CrN2W (Amm2); r2SCAN; g(E_F): 0.020 per eV per atom
Mg3NiAg2 (P4/mmm); r2SCAN; g(E_F): 0.38 per eV per atom